DFT results

formula, symmetry, case, theory, remark, result
AsH3 adsorbed at the bare (0001) face of α-Al2O3, -, "coverage 0.73 × 10¹⁴ cm⁻², molecular state", r2SCAN+rVV10, -, "surface distortion energy 0.17 eV; adsorbate deformation energy 0.08 eV; adsorbate-slab interaction energy, excluding deformation energies -1.04 eV; change in nonlocal dispersion energy on adsorption -0.15 eV; ΔZPVE upon adsorption 0.06 eV; largest harmonic wavenumber of the adsorbed species 2288 cm^-1"
the reaction SiCl2CH3* → SiClCH3* + Cl* on Ru/Si-terminated CsCl-type RuSi(110), -, -, rev-vdW-DF2, not checked against measurements, energy of reaction with all species adsorbed separately 0.47 eV
disilicon dinitride oxide, Cmc21, "oxygen divacancy (V_{O}–V_{O}), charge +1, spin 1/2, about Cs symmetry, nucleus: N with 3 Si at 1.70 to 1.75 Å, 1.7 Å from the atom with the most spin, mean of 2 alike", r2SCAN on HSE06 geometries, this charge is never the stable one; in a test radical the isotropic part was over 25% off the all-electron value, ¹⁴N isotropic hyperfine coupling constant 18.8 MHz; b(¹⁴N) in A∥ = a + 2b 2.98 MHz
amorphous SiO2 with 4.1 OH/nm², -, "reaction O-H* + HfI4 → O-HfI3* + HI at a full inhibitor layer of bis(dimethylamino)dimethylsilane (bound by SiMe2(NMe2)2 + H* → SiC4H12N* + C2H7N; 2.1 per nm²), less one molecule per cell,, 1.45 nm² supercell", r2SCAN+rVV10, an unconfirmed saddle; one patch of a glass that a learned potential made; the reference layer relaxed to a lower form; the slab has a lower form, Bader charge on the reacting O atom in the transition state -1.46 e; Bader charge on the reacting H atom in the transition state 0.27 e; Bader charge on the reacting Hf atom in the transition state 2.26 e; Bader charge on the reacting I atom in the transition state -0.31 e
monoclinic hafnium oxide, -, "interstitial tungsten (W_{i}), charge -1, spin 1/2, about C1 symmetry, nucleus: Hf with 7 O at 2.07 to 2.24 Å, 2.88 Å from the atom with the most spin", DD-PBE0 on HSE06 geometries, hardly checked against measurements for such a metal; the isotropic part lacks core polarization, Hf-177 isotropic HFCC -7.10 MHz; ¹⁷⁷Hf anisotropic hyperfine parameter b (A∥ = a + 2b) -0.67 MHz
NiAl(110) (CsCl structure) roughened with 0.75 ML of native adatoms randomly placed on lattice sites, -, "mean value from 2 model surfaces, 93 Å² per periodic surface cell", r2SCAN + Boltzmann transport, this method missed its lab check on pure metals, "diffuse scattering fraction 1 - p (0 for specular scattering) 0.755; dρ/d(1/t) per surface in the thick-film limit, averaged over transport directions 10.45 μΩ cm nm; resistivity increase due to surface scattering times film thickness, per surface, for thick films carrying current along [001] 7.78 μΩ cm nm; resistivity increase due to surface scattering times film thickness, per surface, for thick films carrying current along [1-10] 13.13 μΩ cm nm"
Mo2N, I41/amd, r2SCAN structure, HSE06, the lattice has imaginary phonons at 295 K in one or more functionals, "ρ₀λ product along a (constant mean free path approximation) 8.22 ×10⁻¹⁶ Ω m²; c-axis ρ₀λ figure of merit in the constant-mean-free-path approximation 8.99 ×10⁻¹⁶ Ω m²; resistivity scaling figure of merit ρλ (constant-λ approximation, from orientation-averaged σ) 8.46 ×10⁻¹⁶ Ω m²"
silicon-I, -, "interstitial zinc (Zn_{i}), defect charge +1, spin moment 1 μB, 1×10²⁰ defects per cm³, 300 K, BTE-RTA, phonon-electron scattering not included", HSE06 (partly with r2SCAN force constants) + T-matrix and Boltzmann transport, the same calculation in r2SCAN missed its lab check on dopants that give free carriers; leaves out scattering by the defect's spin or reorientation, vibrational frequency below which modes carry 50% of the phonon heat flux 1.5 THz; Λph at 50% cumulative κph 1500 nm
amorphous 10:1:1 indium-gallium-zinc oxide, -, "In atom (bonded to 6 O at 2.09 to 2.43 Å), defect-free, melt-quenched sample 2", r2SCAN, "such values missed their lab check, which had only other elements; a learned potential made the glass", ¹¹⁵In C_Q 190 MHz; asymmetry parameter η of the electric field gradient tensor 0.51
gas-phase reaction Sn(vinyl)Cl3 → SnHCl3 + C2H2, -, -, ωB97M-V//PBE0-D3(BJ), not checked against measurements, "enthalpy of reaction at 298 K 171.6 kJ mol⁻¹; ΔrG (298 K, 1 bar) 131 kJ mol⁻¹; ΔrG (500 K, 1 bar) 102 kJ mol⁻¹; ΔrG (700 K, 1 bar) 72 kJ mol⁻¹"
the fourth transition state in the aqueous cleavage of the Si-O bond of SiF3-OSiF3 (a cluster model of SiO2) by HF2⁻, -, "3 further explicit waters, etchant at 1 mol/L, associative path; at this point: Si-F forms and H transfer", B3LYP-D4/C-PCM, -, Si–O_LG distance (LG: leaving group) 1.691 Å; abs(ν_imag) 73 cm^-1; length of the forming Si–F bond 2.726 Å; angle between the forming bond and the leaving-group bond 72 deg
"initially bare Cu(111), after adding 9.1 Cl per nm²", -, "one impact of a neutral 25 eV Ar atom, incident along the normal, on a line that passes 0.30 Å from Cu 0.5 Å below the top and 1.30 Å from Cu 2.5 Å below the top, slab at 0 K, at the moment of the greatest force on the projectile", PBEsol on r2SCAN geometries, "not checked against measurements; one trajectory, not a mean", E_pot relative to the resting slab plus the isolated projectile 15.63 eV
unsupported 8-cation-layer ZrO2 (100) slab cleaved from the tetragonal P42/nmc phase, -, "Miller indices referred to a 3.6 × 3.6 × 5.2 Å cell, 1 H2O adsorbed per 37 Å² surface cell on each side", r2SCAN+rVV10, not checked against measurements; it may have no barrier to the lower form; only metastable, "cation layer 1 effective coordination number (layers numbered from the surface, mean of top and bottom) 5.8; cation layer 2 effective coordination number (layers numbered from the surface, mean of top and bottom) 6.9; cation layer 3 effective coordination number (layers numbered from the surface, mean of top and bottom) 6.4; cation layer 4 effective coordination number (layers numbered from the surface, mean of top and bottom) 6.55"
solid Al(py)Br3, -, "molecular crystal, SG P21/c, 4 f.u./primitive cell", r2SCAN+rVV10//rev-vdW-DF2, the same calculation in rev-vdW-DF2 missed its lab check on differences between like compounds, static-lattice sublimation energy 117.2 kJ mol⁻¹; sublimation enthalpy at 298 K from the static energy with a −2RT correction 112.2 kJ mol⁻¹
adsorbed IrH(PF3)3 on Al/Ir-terminated IrAl(110), -, -, rev-vdW-DF2, -, d(Ir–H) in the adsorbate 1.90 Å
glassy InGaZnO4, -, "Zn atom (bonded to 5 O; 2.72 Å from the defect) at interstitial H (charge +1; as a hydroxyl; nearest metals Zn at 2.2 Å, Ga at 2.3 Å, In at 2.4 Å, In at 2.6 Å and Zn at 2.7 Å)", r2SCAN, such values missed their lab check; a learned potential made the glass, ⁶⁷Zn quadrupole coupling constant (C_Q) -3.7 MHz; asymmetry parameter η of the electric field gradient tensor 0.38
rutile germanium dioxide, -, "nitrogen-for-oxygen substitution complexed with interstitial hydrogen (N_{O}–H_{i}), charge +1, spin 1/2, about Cs symmetry, nucleus: Ge with 5 O at 1.82 to 2.05 Å and 1 N at 1.90 Å, 1.9 Å from the atom with the most spin, mean of 2 alike", PBEsol on HSE06 geometries, -, germanium-73 quadrupole coupling constant (QCC) 39.1 MHz; Voronoi spin population of the atom -0.005 electrons
gaseous TaO2H, -, name: hydridodioxotantalum, binary-encounter-Bethe (BEB) theory on Hartree-Fock orbitals with an ωB97M-V threshold, not checked against measurements; Hartree-Fock's electronic state may differ from DFT's, "σ_ion (total, electron impact, 12 eV) 0.101 Å²; σ_ion (total, electron impact, 15 eV) 0.795 Å²; σ_ion (total, electron impact, 20 eV) 2.57 Å²; σ_ion (total, electron impact, 30 eV) 4.90 Å²; σ_ion (total, electron impact, 50 eV) 6.85 Å²; σ_ion (total, electron impact, 70 eV) 7.47 Å²"
clean Si0.5Ge0.5(001)-2×1, -, "band of the Si-H stretch of SiH bonded to Ge and two Si (one mode per cell) at the reacting site after the step AsH3(g) → AsH2* + H* (at the two atoms of one dimer (bare Si and bare Si)), cell area 2.5 nm²", PBEsol, not checked against measurements; the product may have lower forms, IR intensity per cell from the dynamic dipole normal to the surface 12 km/mol
"indium gallium oxide (amorphous, 2 In per 1 Ga)", -, "O atom (bonded to 2 In and 1 Ga; 3.26 Å from the defect) at an O vacancy holding one H (charge +1; as H on metal; the missing O was bonded to 2 In and 1 Ga; nearest metals Ga at 1.9 Å, In at 2.0 Å, In at 2.1 Å, Ga at 3.4 Å and In at 3.6 Å)", LAK on r2SCAN geometries, such values missed their lab check; a learned potential made the glass, ¹⁷O quadrupole coupling C_Q (eQV_zz/h) 5.57 MHz
glassy Ga2O3, -, "O atom (bonded to 3 Ga; 2.75 Å from the defect) at an O vacancy holding two H (charge 0; as two H on metals; the missing O was bonded to 3 Ga; nearest metals Ga at 1.8 Å, Ga at 1.8 Å, Ga at 2.5 Å, Ga at 3.1 Å and Ga at 3.5 Å)", LAK on r2SCAN geometries, such values missed their lab check; a learned potential made the glass, ¹⁷O quadrupole coupling C_Q (eQV_zz/h) 5.96 MHz
SiH3SiH2* → SiH3* + SiH2* on Si-terminated NiSi2(111), -, -, harmonic transition-state theory on optB88-vdW//rev-vdW-DF2, the same calculation in rev-vdW-DF2 missed its lab check on barriers, decadic logarithm of the forward rate coefficient in s⁻¹ at 200 °C 3.9; decadic logarithm of the forward rate coefficient in s⁻¹ at 300 °C 5.3; decadic logarithm of the forward rate coefficient in s⁻¹ at 400 °C 6.3; log10 of the backward rate constant in site⁻¹ s⁻¹ at 300 °C and unit coverages 4.2
amorphous SiO2 capped with amorphous Al2O3, -, O atom (bonded to 3 Al at 1.73 to 1.91 Å; 2.2 Å from the defect's centre; 5.2 Å into the amorphous Al2O3 from the interface) at an O vacancy (charge 0; 4.4 Å into the amorphous Al2O3 from the interface) in a stack, PBEsol ΔSCF on HSE06 geometries, atoms' shifts narrowly missed their lab check; one small model of the interface; includes a wider rearrangement of the stack; atoms move off their sites, "ΔBE (O 1s, same atom, with defect minus without) -0.55 eV; initial-state term of ΔEB(O 1s) relative to the same atom in the defect-free model -0.24 eV; final-state contribution to the O 1s core-level shift relative to the same atom without the defect -0.31 eV"
gaseous BiMe2(NMe2), -, -, PBE0-D3(BJ), -, shortest Bi–C bond distance between the central atom and a ligand 2.243 Å; largest Bi-C separation between central Bi and a ligand C 2.258 Å; r(Bi-N) between the central atom and the ligand 2.153 Å; intrinsic atomic orbital (IAO) charge of the central Bi atom 0.86 e; net atomic charge of the central bismuth atom by Bader partitioning 1.13 e